At the RPBE//r2SCAN+rVV10 level, the etch step (*O)2Si(OH)2 + HF(g) + HF(g) → (*O)2SiF(OH) + HF(g) + H2O(g) (HF replacing OH, with a second HF as the proton's relay) on α-quartz SiO$_2$(0001) with 9.7 OH per nm², all in geminal Si(OH)2 pairs (1.44 nm² slab cell) (remark: r2SCAN+rVV10 missed its lab check on barriers) shows a ΔE‡ relative to the adsorbed state of 1.06 eV and an E$_a$,overall (largest rise from any state to a later one, incl. desorption) of 1.06 eV.